First-principles data

crystal & symmetry & case & functional & average B–Si bond length (4 bonds of the defect B, 64-site supercell, single k-point) [Å] & average P–Si bond length (4 bonds of the defect P, 64-site supercell, single k-point) [Å] & net integrated spin magnetization [μB] \\
\hline
zinc-blende SiGe & F-43m & B on Ge's site next to P on Ge's site, an ordered alloy, charge 0, Cs symmetry & r²SCAN & 2.105 & 2.385 & 0 \\